Simulation summary

Within r2SCAN with half a core hole, an O atom (neighbours Ga at 1.85 Å (which has 4 O), Zn at 1.96 Å (4 O), In at 2.04 Å (5 O)) in InGaZnO4 (amorphous, low density, 4.75 g/cm³) (defect-free quenched configuration #4, spectral broadening 1 eV, measured ZnO peak used as the energy calibration standard) (remark: not checked against measurements; a learned potential made the glass) is found to have an O K-edge absorption cross section at the 1st of 2 peaks of 1.07 Mb and an O K-edge XAS intensity at the top of peak 2 of 2 (as a cross section) of 0.72 Mb. An O atom (neighbours Ga at 1.88 Å (which has 4 O), In at 2.05 Å (5 O), In at 2.06 Å (5 O); 2.43 Å from the defect) at an O vacancy (charge 0; the missing O was bonded to 3 In and 1 Zn; nearest metals Zn at 1.8 Å, In at 2.1 Å, In at 2.6 Å, In at 2.7 Å and Ga at 3.1 Å) in amorphous multicomponent oxide with In, Ga and Zn cations in a mole ratio of 4:2:3 (broadened by 1 eV, energy scale aligned to the experimental peak of ZnO) was studied in LAK with a full core hole on r2SCAN geometries (remark: not checked against measurements; a learned potential made the glass), where its O K-edge absorption cross section at the 1st of 5 peaks equals 0.68 Mb, its O K-edge XAS intensity at the top of peak 2 of 5 (as a cross section) equals 0.86 Mb, its O K-edge XANES peak cross-section (peak 3 of 5) equals 0.67 Mb, its oxygen K-edge X-ray absorption cross section at peak 4 of 5 equals 0.65 Mb and its oxygen K-edge X-ray absorption cross section at peak 5 of 5 equals 0.49 Mb. Within r2SCAN with half a core hole, an O atom (neighbours Ga at 1.86 Å (which has 5 O), Ga at 1.88 Å (4 O), Zn at 2.13 Å (5 O)) in amorphous In-Ga-Zn oxide (In:Ga:Zn = 2:2:1) (defect-free, quenched sample 2, 1 eV broadening, energy scale calibrated to ZnO's measured peak) (remark: not checked against measurements; a learned potential made the glass) is found to have an O K-edge absorption cross section at the 1st of 3 peaks of 1.28 Mb, an O K-edge XAS intensity at the top of peak 2 of 3 (as a cross section) of 1.17 Mb and an O K-edge XANES peak cross-section (peak 3 of 3) of 0.47 Mb. An O atom (of a hydroxyl; neighbours In at 2.23 Å (which has 6 O), In at 2.35 Å (6 O), In at 2.41 Å (6 O); H at 0.971 Å; 0.97 Å from the defect) at interstitial H (charge +1; as a hydroxyl; nearest metals In at 2.5 Å, In at 2.6 Å, In at 2.6 Å, In at 2.9 Å and In at 3.1 Å) in amorphous In-Ga-Zn oxide (In:Ga:Zn = 10:1:1) (1 eV broadening, energy scale calibrated to ZnO's measured peak) was studied in LAK with a full core hole on r2SCAN geometries (remark: not checked against measurements; a learned potential made the glass), where its O K-edge absorption cross section at the 1st of 2 peaks equals 1.58 Mb and its O K-edge XAS intensity at the top of peak 2 of 2 (as a cross section) equals 0.88 Mb.